First-principles data

## monoclinic BaVO2(AsO4) (P2_1/c), at 300 kelvin
r²SCAN results
ω at 50% κph accumulation: 41 cm⁻¹
ω at 90% κph accumulation: 152 cm⁻¹

## monoclinic CaLa2F8 (C2/m), at 300 kelvin
r²SCAN results
ω at 50% κph accumulation: 56 cm⁻¹
ω at 90% κph accumulation: 186 cm⁻¹

## trigonal ZnO (P3m1), at 300 kelvin
r²SCAN results
ω at 50% κph accumulation: 69 cm⁻¹
ω at 90% κph accumulation: 165 cm⁻¹

## BaGdCuTe3 (Cmcm), at 300 K
r²SCAN+rVV10 results
ω at 50% κph accumulation: 35 cm⁻¹
ω at 90% κph accumulation: 92 cm⁻¹

## trigonal CaMn2Bi2 (P-3m1), at 300 kelvin
r²SCAN+rVV10 results
ω at 50% κph accumulation: 41 cm⁻¹
ω at 90% κph accumulation: 69 cm⁻¹

## rhombohedral NdGa3(BO3)4 (R32), at 300 kelvin
r²SCAN results
ω at 50% κph accumulation: 88 cm⁻¹
ω at 90% κph accumulation: 220 cm⁻¹

## orthorhombic Cr2Te2BrCl (Pmm2), at 600 kelvin
r²SCAN+rVV10 results
ω at 50% κph accumulation: 48 cm⁻¹
ω at 90% κph accumulation: 101 cm⁻¹

## hexagonal SrAs2O6 (P6_3/mcm), at 300 kelvin
r²SCAN results
ω at 50% κph accumulation: 87 cm⁻¹
ω at 90% κph accumulation: 318 cm⁻¹

## hexagonal SrSb (P-62m), at 300 kelvin
r²SCAN+rVV10 results
ω at 50% κph accumulation: 42 cm⁻¹
ω at 90% κph accumulation: 103 cm⁻¹

## rhombohedral MnSiF6 (R-3), at 300 kelvin
r²SCAN+U results
ω at 50% κph accumulation: 49 cm⁻¹
ω at 90% κph accumulation: 221 cm⁻¹

## cubic IrAsTe (P2_13), at 300 kelvin
r²SCAN results
ω at 50% κph accumulation: 67 cm⁻¹
ω at 90% κph accumulation: 122 cm⁻¹

## AlOCl (Pmmn), at 300 K
r²SCAN+rVV10 results
ω at 50% κph accumulation: 73 cm⁻¹
ω at 90% κph accumulation: 278 cm⁻¹

## monoclinic Ag2Zn2TeO6 (C2/m), at 300 kelvin
r²SCAN results
ω at 50% κph accumulation: 39 cm⁻¹
ω at 90% κph accumulation: 158 cm⁻¹

## MgCrO4 (C2/m), at 300 K
r²SCAN results
ω at 50% κph accumulation: 113 cm⁻¹
ω at 90% κph accumulation: 330 cm⁻¹

## VPd2 (Immm), at 300 K
r²SCAN results
ω at 50% κph accumulation: 96 cm⁻¹
ω at 90% κph accumulation: 174 cm⁻¹

## orthorhombic MnAl2TeO8 (Cmmm), at 300 kelvin
r²SCAN+U results
ω at 50% κph accumulation: 115 cm⁻¹
ω at 90% κph accumulation: 319 cm⁻¹

## rhombohedral LaSb5O12 (R-3m), at 300 kelvin
r²SCAN results
ω at 50% κph accumulation: 51 cm⁻¹
ω at 90% κph accumulation: 200 cm⁻¹

## triclinic KSmHP3O10 (P-1), at 300 kelvin
r²SCAN results
ω at 50% κph accumulation: 41 cm⁻¹
ω at 90% κph accumulation: 170 cm⁻¹

## cubic HfB12 (Fm-3m), at 300 kelvin
r²SCAN results
ω at 50% κph accumulation: 364 cm⁻¹
ω at 90% κph accumulation: 622 cm⁻¹

## rhombohedral Bi2Se2S (R-3m), at 300 kelvin
r²SCAN+rVV10 results
ω at 50% κph accumulation: 30 cm⁻¹
ω at 90% κph accumulation: 111 cm⁻¹

## orthorhombic Li3BS3 (Pnma), at 300 kelvin
r²SCAN results
ω at 50% κph accumulation: 49 cm⁻¹
ω at 90% κph accumulation: 118 cm⁻¹

## Lu6UO12 (R-3), at 600 K
r²SCAN results
ω at 50% κph accumulation: 42 cm⁻¹
ω at 90% κph accumulation: 156 cm⁻¹

## Ruddlesden-Popper Sr2TiO4 (I4/mmm), at 300 K
r²SCAN results
ω at 50% κph accumulation: 99 cm⁻¹
ω at 90% κph accumulation: 356 cm⁻¹

## monoclinic Ca2AlSbO6 (P2_1/c), at 300 kelvin
r²SCAN results
ω at 50% κph accumulation: 89 cm⁻¹
ω at 90% κph accumulation: 265 cm⁻¹